First-principles data

Measurements on OSn (P4/nmm) find an ionisation energy of 4.65 eV (film, p-type, measured in air, photoelectron spectroscopy in air). At the r²SCAN+D3(BJ) level, a 2D form of alpha-OSn (space group #129) (1 layer) shows an ionisation energy of 5.7 eV.
At the SevenNet-l3i5 (machine-learned potential) level, the (100) face of tetragonal AsBaFe₂P (space group #107) (3.9 Å film) shows an E_surf of 1.1 J m-2.